derived from HSE06, and from the study of doping limits (r2SCAN+rVV10, against HSE06's band edges) gives Al2Cu2Te3Se (C2) a Fermi energy range ΔEF between the two doping limits of 1.07 eV. DFT (r2SCAN) predicts that Al5Sb3Te3 (Pmm2) has a volumetric mass density of 4.29 g/cc, a ΔE vs. competing phases of 11 meV per atom and a cohesion energy of 3.34 eV/atom. DFT (r2SCAN) predicts that the (10-10) facet of Ru4Ti3Si (R-3m) has a specific surface energy of 3.00 J/m². r2SCAN+rVV10 predicts that Ti6HgN4 (Cmcm) has a crystal elongation from the Wulff construction of 1.11, an ECS flatness of 1.019, an area-weighted mean surface energy from the Wulff construction of 2.03 J/m² and a formation energy of a 5-nanometer particle of -1.328 eV/atom. hybrid DFT (HSE06) gives Ruddlesden-Popper TiSr2O4 a calculated direct gap Eg^dir of 3.72 eV. r2SCAN0 predicts that Al7MnY8O24 (P-1) has a volume per atom of 10.2 A^3/atom. DFT (r2SCAN) predicts that CaB2C2 (I4/mcm) has an interband spacing to the next-higher band at the electron band edge of 3.29 eV, a smallest energy separation to the next band among states near the valence band maximum of 0.73 eV, a hole effective mass in the lightest direction of 0.45 m_e, a hole effective mass in the heaviest direction of 0.85 m_e, a magnitude of the exchange splitting of the valence band edge of 0.00 eV and a splitting between the top two valence bands at the VBM of 1.04 eV. DFT (r2SCAN) predicts that the (101) facet of Al8Mn4Tb (I4/mmm) has a specific surface energy of 1.64 J/m². r2SCAN+U predicts that FeCu16Ca15O32 (I4/mmm) has a calculated bandgap energy of 0.59 eV. DFT (LDA) predicts that Sn3Co (Cmce) has a ΔEf of -0.12 eV/atom. r2SCAN+rVV10 predicts that the (110) surface of Cu3TaTe2S2 (Cmm2) has a semilocal EA of 3.15 eV and an E_vac − E_VBM (semilocal DFT) of 4.46 eV. revTPSS gives BaMg2 (P63/mmc) a ΔEf of -0.10 eV/atom. Experimentally, BaMg2 (P63/mmc) has a formation enthalpy of -6.4 kJ/mol (Laves phase). DFT (r2SCAN) gives Ga4CaO7 (C2/c) (remark: or more) a hole effective mass in the heaviest direction of 50 m_e. r2SCANh predicts that Al27Cu9As18TeSe17 (Pmm2) has a calculated energy gap including spin-orbit interaction of 1.88 eV, a volumetric mass density of 4.26 g/cc and a ΔE vs. competing phases of 12 meV per atom. DFT (PBEsol) gives BaLaO (P4/nmm) a bulk elastic modulus of 20 GPa. DFT (r2SCAN) gives Si2BP (I2_12_12_1) a volumetric mass density of 2.65 g/cc, a ΔE vs. competing phases of 136 meV per atom and a cohesion energy of 4.83 eV/atom.